Simulation summary

Q: What does r2SCAN give for CoNi5Ga2 in Pbam, #55?
A: The mean Co Bader volume is 10.9 Å3, the mean Ni Bader volume is 11.3 Å3 and the mean Ga Bader volume is 11.1 Å3.

Q: What does r2SCAN give for Ti2WSi6 in C222, #21?
A: The Si–Si nearest-neighbor distance is 2.52 angstrom, the minimum titanium–silicon bond distance d_min is 2.55 angstrom and the minimum tungsten–silicon bond distance d_min is 2.57 angstrom.